Computed values

Q: What does r²SCAN give for a (111) slab of Ta4GeB (P4/nbm, tetragonal)?
A: The specific surface energy is 2.7 J m⁻².

Task: estimate the r2SCAN+rVV10 result for a (010) slab of SrCuScTe3 (Cmcm, orthorhombic).
Answer: specific surface energy 0.6 J m⁻²

Q: What does r²SCAN give for the (110) surface of BeZnSi2As4 (I-4)?
A: The specific surface energy is 0.9 J m⁻².

Task: estimate the r²SCAN result for a (100) slab of ZnBeSi2N4 (Pc, monoclinic).
Answer: specific surface energy 2.3 J m⁻²

Task: estimate the r²SCAN result for the (10-10) surface of Zr2Fe3Al (P63/mmc).
Answer: specific surface energy 2.3 J m⁻²

Q: What does r²SCAN give for a (100) slab of Ta3Sn (Pm-3n, cubic)?
A: The specific surface energy is 2.3 J m⁻².

Task: estimate the r²SCAN result for the (010) surface of Ag2HgGeSeS3 (Cm).
Answer: specific surface energy 0.3 J m⁻²

Task: estimate the GGA-PBEsol result for a (010) slab of Ti3C2N (Immm, orthorhombic).
Answer: specific surface energy 1.7 J m⁻²

Task: estimate the r²SCAN result for a (100) slab of Mn6Co5Ga (Cmmm, orthorhombic).
Answer: specific surface energy 2.2 J m⁻²

Task: estimate the r²SCAN result for a (31-1) slab of CoTi2S4 (C2/m, monoclinic).
Answer: specific surface energy 0.6 J m⁻²

Task: estimate the r²SCAN result for a (116) slab of TaAl2 (I41/amd, tetragonal).
Answer: specific surface energy 1.4 J m⁻²

Task: estimate the r2SCAN+rVV10 result for a (101) slab of TlCuTe (P4/nmm, tetragonal) (remark: perhaps lowered by a distortion).
Answer: specific surface energy 0.2 J m⁻²